amorphous Ge32As11Se33Te24 by DFT-r2SCAN (remark: a learned potential made the glass) -> static dielectric constant 17.1
amorphous Al57B43 oxide by DFT-r2SCAN (remark: a learned potential made the glass) -> static dielectric constant 6.35
non-crystalline In14Si29Te38Se19 by DFT-r2SCAN (remark: a learned potential made the glass) -> static dielectric constant 12.0
non-crystalline Hf0.42La0.3Al0.28O1.374N0.224 by DFT-r2SCAN (remark: a learned potential made the glass) -> static dielectric constant 18.6
amorphous Si95Zr5 oxynitride with 23% N by DFT-r2SCAN (remark: a learned potential made the glass) -> static dielectric constant 5.40
amorphous Hf49Mg25Zr14Nb12 oxide by DFT-r2SCAN (remark: a learned potential made the glass) -> static dielectric constant 18.9
non-crystalline (Ta2O5)0.6(HfO2)0.16(ZrO2)0.128(TiO2)0.112 by DFT-r2SCAN (remark: a learned potential made the glass) -> static dielectric constant 19.7
non-crystalline HfO1.021N0.653 by DFT-r2SCAN (remark: a learned potential made the glass) -> static dielectric constant 23.9
non-crystalline La0.9Zr0.1O0.791N0.506 by DFT-r2SCAN (remark: a learned potential made the glass) -> static dielectric constant 27.2
non-crystalline (HfO2)0.78(ZrO2)0.12(SiO2)0.1 by DFT-r2SCAN (remark: a learned potential made the glass) -> static dielectric constant 17.8
amorphous Sn49Zn39Zr12 oxide by DFT-r2SCAN (remark: a learned potential made the glass) -> static dielectric constant 15.9
non-crystalline (In2O3)0.408(SnO2)0.507(SiO2)0.085 by DFT-r2SCAN (remark: a learned potential made the glass) -> static dielectric constant 15.0
non-crystalline B0.56Al0.44O0.766N0.49 by DFT-r2SCAN (remark: a learned potential made the glass) -> static dielectric constant 6.82
non-crystalline (SnO2)0.746(Ga2O3)0.081(SiO2)0.119(GeO2)0.054 by DFT-r2SCAN (remark: a learned potential made the glass) -> static dielectric constant 12.4
non-crystalline Ga30Ge8As14Se48 by DFT-r2SCAN (remark: a learned potential made the glass) -> static dielectric constant 13.1
non-crystalline (Ta2O5)0.053(TeO2)0.947 by DFT-r2SCAN (remark: a learned potential made the glass) -> static dielectric constant 26.0